Simulation summary

Within GGA-PBEsol, GePtO4 (I41md) (remark: without LO-TO splitting) is found to have a highest phonon wavenumber at q = 0 (without LO–TO splitting) of 822 cm-1.
Mn3Cu2Cd3 (Immm) was studied in PET-OMat-S (machine-learned potential) (remark: without LO-TO splitting), where its highest phonon wavenumber at q = 0 (without LO–TO splitting) equals 193 cm-1.